DFT results

- YAl3O6 (C2/m): PBE shortest Y nearest-neighbour distance 2.231 angstrom, longest Y–neighbour distance in the first coordination sphere 2.377 angstrom
- AlSc2YN4 (C2/m): PBE shortest Y nearest-neighbour distance 2.333 angstrom, longest Y–neighbour distance in the first coordination sphere 2.349 angstrom
- Cu5YBa2S6 (C2/m): PBE shortest Y nearest-neighbour distance 2.735 angstrom, longest Y–neighbour distance in the first coordination sphere 2.775 angstrom